At the r²SCAN ΔSCF on r²SCAN+rVV10 geometries level, a surface N atom (bonded to N and 2 Si; 0.9 Å below the adsorbate-free surface's top heavy atom) beside adsorbed atomic O on bare β-Si3N4(0001) (coverage 0.67 per nm²) (remark: its lab check passed, but had no case like this; the surface is metastable, as it has a lower form; a bond of the surface opens) shows a N 1s binding energy (referenced to the vacuum level of the adsorbate-free surface, calibrated to one measured line) of 404.01 eV, a XPS chemical shift of N 1s from the substrate component of 1.38 eV, a N 1s XPS shift due to initial-state effects, measured from the substrate's own peak of 1.33 eV and a final-state contribution to the N 1s core-level shift relative to the substrate peak of 0.05 eV.

At the HSE06 ΔSCF on r²SCAN+rVV10 geometries level, an N atom (bonded to 2 C and Hf) of intact adsorbed HfCp(NMe2)3 on dehydrated amorphous SiO2 surface exposing strained silicon atoms and bearing 1.4 free OH groups per square nanometer (coverage 0.69 per nm²) (remark: its lab check passed, but had no case like this; one small patch, and a learned potential made the glass; the surface is metastable, as it has a lower form; partly dissociated, with a bond stretched by over 18%) shows a N 1s binding energy (referenced to the vacuum level of the adsorbate-free surface, calibrated to one measured line) of 404.33 eV.